First-principles data

Formula & Space group & System & Functional & Result \\
\hline
Mo$_2$O$_{16}$TaY$_5$ & #13 & - & r2SCAN meta-GGA & mean atomic volume 12.6 A^3/atom \\
(SF3)(BF4) & F23 & - & HSE06 hybrid DFT & calculated E$_{gap}$ 6.88 eV \\
ordered Hf$_{0.25}$Zr$_{1.75}$O$_3$S & #4 & - & r2SCAN meta-GGA & bulk modulus 197 GPa \\
Cu$_2$H$_2$Pt$_3$Zn & #123 & spin-orbit: if heavy & Eliashberg theory (on r2SCAN's linear response, with PBEsol's spin-orbit correction) & ξ$_0$ (clean limit, r2SCAN + any SOC correction) 278 nm; r2SCAN pairing gap variation over the Fermi surface, with spin-orbit correction if any 211 %; electron–phonon coupling constant times mean square phonon energy (r2SCAN, including any spin–orbit correction) 1628 meV² \\